Simulation summary

transition-state theory on optB88-vdW//r2SCAN+rVV10 predicts that the reaction O-H* + AlMe3 → O-AlMe2* + CH4 (AlMe3 = trimethylaluminium) on amorphous SiO2 with 4.1 OH per nm² (1.45 nm² cell, gas at 10 Pa) (remark: r2SCAN+rVV10 missed its lab check on sticking probabilities; one patch of a glass that a learned potential made; the slab has a lower form) has a log10(r_net / s⁻¹) per site at 150 °C, competing reactions neglected of 4.5, a log10(r_net / s⁻¹) per site at 250 °C, competing reactions neglected of 4.4, a log10(r_net / s⁻¹) per site at 350 °C, competing reactions neglected of 4.4 and a log10(r_net / s⁻¹) per site at 450 °C, competing reactions neglected of 4.3.